| Formula | System | Theory | Remark | Result |
|---|---|---|---|---|
| gaseous (CH3)2SiNSi(CH3)3 | - | ωB97M-V//ωB97X-D3(BJ) | not checked against measurements | adiabatic ionization energy 7.75 eV |
| gaseous (CH3)3CNCHCHNC(CH2)(CH3)2 | - | ωB97M-V//ωB97X-D3(BJ) | not checked against measurements | adiabatic ionization energy (the cation is rearranged) 4.47 eV |
| gaseous RuF(OH) | name: fluoro(hydroxo)ruthenium | r²SCAN-D4//ωB97X-D3(BJ) | not checked against measurements; a ground state's spin is unsure | adiabatic ionization energy 9.24 eV |
| gaseous CHBr3 | name: tribromomethane | r²SCAN-D4//ωB97X-D3(BJ) | not checked against measurements | adiabatic ionization energy (the cation is rearranged) 9.89 eV; adiabatic electron affinity 1.35 eV; anion vertical detachment energy 2.69 eV |
| gaseous Cp | name: cyclopentadienyl radical | ωB97M-V//ωB97X-D3(BJ) | - | adiabatic ionization energy 8.32 eV; adiabatic electron affinity 1.78 eV |
| gaseous SH(OiPr) | name: hydrido(isopropoxo)sulfur | r²SCAN-D4//ωB97X-D3(BJ) | not checked against measurements; the ion is at best metastable | adiabatic ionization energy 8.28 eV |
| gaseous GaF2(CO) | name: carbonyldifluorogallium | ωB97M-V//ωB97X-D3(BJ) | not checked against measurements | adiabatic ionization energy 8.16 eV |
| gaseous Ti(tBu)Cl3 | name: (tert-butyl)trichlorotitanium | PBE0-D3(BJ)//ωB97X-D3(BJ) | not checked against measurements; the ion is at best metastable | adiabatic ionization energy 8.32 eV |
| gaseous [ZnF2]2 | name: zinc difluoride dimer | r²SCAN-D4//ωB97X-D3(BJ) | not checked against measurements | adiabatic ionization energy (the cation is rearranged) 12.43 eV; vertical electron affinity 1.08 eV; adiabatic electron affinity (the anion is rearranged) 2.06 eV; anion vertical detachment energy (the anion is rearranged) 3.76 eV |
| gaseous CrO(OH) | name: hydroxooxochromium | ωB97M-V//ωB97X-D3(BJ) | not checked against measurements | adiabatic ionization energy 8.75 eV; vertical electron affinity 0.91 eV; adiabatic electron affinity 1.19 eV |
| gaseous AlBr2 | name: aluminium dibromide | PBE0-D3(BJ)//ωB97X-D3(BJ) | - | adiabatic ionization energy 7.66 eV |
| gaseous Si(CF3)4 | name: tetrakis(trifluoromethyl)silane | PBE0-D3(BJ)//ωB97X-D3(BJ) | not checked against measurements; the ion is at best metastable | adiabatic ionization energy 11.37 eV |
| gaseous GeI2 | name: diiodogermylene | ωB97M-V//ωB97X-D3(BJ) | not checked against measurements | adiabatic ionization energy 8.98 eV; adiabatic electron affinity 1.90 eV |
| gaseous MnI2 | name: manganese diiodide | B2GP-PLYP-D3(BJ)//ωB97X-D3(BJ) | not checked against measurements | adiabatic ionization energy 9.46 eV |
| gaseous InCl(OiPr) | name: chloro(isopropoxo)indium | ωB97M-V//ωB97X-D3(BJ) | not checked against measurements; the ion is at best metastable | adiabatic ionization energy 7.46 eV |
| gaseous Co(EtCp)2 | name: bis(ethylcyclopentadienyl)cobalt | B2GP-PLYP-D3(BJ)//ωB97X-D3(BJ) | this method's mean absolute error is over its lab check's limit; the double hybrid and the other functionals disagree | adiabatic ionization energy 4.07 eV |
| gaseous NiF(dmamp) | name: (1-dimethylamino-2-methyl-2-propoxo)fluoronickel | B2GP-PLYP-D3(BJ)//ωB97X-D3(BJ) | not checked against measurements; spin-contaminated | adiabatic ionization energy 8.90 eV |
| gaseous MnMe(CO)3 | name: tricarbonyl(methyl)manganese | ωB97M-V//ωB97X-D3(BJ) | not checked against measurements; far from the other functionals; a ground state's spin is unsure | adiabatic ionization energy 6.37 eV |
| gaseous Ge2H6 | name: digermane | ωB97M-V//ωB97X-D3(BJ) | not checked against measurements | adiabatic ionization energy 9.24 eV |
| gaseous RhF3 | name: rhodium trifluoride | PBE0-D3(BJ)//ωB97X-D3(BJ) | not checked against measurements; a ground state's spin is unsure | adiabatic ionization energy 11.52 eV; adiabatic electron affinity 3.38 eV; anion vertical detachment energy 3.82 eV |
| gaseous RhMe2 | name: dimethylrhodium | r²SCAN-D4//ωB97X-D3(BJ) | not checked against measurements; a ground state's spin is unsure | adiabatic ionization energy 7.83 eV |
| gaseous RuOF2 | name: difluorooxoruthenium | r²SCAN-D4//ωB97X-D3(BJ) | not checked against measurements; a ground state's spin is unsure | adiabatic ionization energy 10.18 eV |
| gaseous Rh(NO) | name: nitrosylrhodium | CCSD(T)//ωB97X-D3(BJ) | not checked against measurements; spin-contaminated | adiabatic ionization energy 8.17 eV; vertical electron affinity 0.81 eV |
| gaseous GeMe(tBu) | name: (tert-butyl)(methyl)germanium | ωB97M-V//ωB97X-D3(BJ) | not checked against measurements | adiabatic ionization energy 7.39 eV |